Crystal; Theory; Average volume per atom [A^3/atom]
CrB-type YGe; DFT (PBEsol); 22.0